First-principles data

We ran PBEsol ΔSCF on r2SCAN+rVV10 geometries on a Sn atom (in C6H18N3Sn; bonded to 3 N, and to Ni of the surface) of reacted Sn(NMe2)4 (split into C6H18N3Sn (on Ni and Si) and C2H6N (on Si)) on bare NiSi(010), in the setting Pnma, whose b is the shortest axis (coverage 0.44 per nm²) (remark: its lab check passed, but had no case like this; the thin slab distorts; the surface is metastable, as it has a lower form; its calibration, in a metal, may not carry over; other products may be lower) and found that its Sn 3d5/2 core-level binding energy relative to EF (calibrated against one experimental peak) is 485.94 eV.
We ran PBEsol ΔSCF on r2SCAN+rVV10 geometries on a Sn atom (bonded to 4 W of the surface) of reacted SnCl4 (split into Sn (on W) and 4 × Cl (on W)) on pristine W(110) (adsorbed at a surface density of 0.88 × 10¹⁴ per cm²) (remark: its lab check passed, but had no case like this; its calibration, in a metal, may not carry over; other products may be lower) and found that its Sn 3d5/2 core-level binding energy relative to EF (calibrated against one experimental peak) is 484.13 eV.
When a Sn atom (bonded to 4 N) of intact adsorbed Sn(NMe2)4 on bare TiN(100) (coverage 0.86 per nm²) is calculated with PBEsol ΔSCF on r2SCAN+rVV10 geometries (remark: its lab check passed, but had no case like this; its calibration, in a metal, may not carry over; at best metastable, as a reacted form is lower), the Sn 3d5/2 core-level binding energy relative to EF (calibrated against one experimental peak) is 486.68 eV.